a Si dangling bond (backed by two O and one Ge) near the interface of SiO2 on Ge(001), 1.1 Å into the amorphous SiO2 from interface 2, Fermi level at the VBM of Ge, against H2 molecules by HISS (remark: one site in one model; not checked against measurements) → formation energy in charge state +1, referenced to the H-passivated site 0.26 eV, formation energy in charge state -1, referenced to the H-passivated site 2.92 eV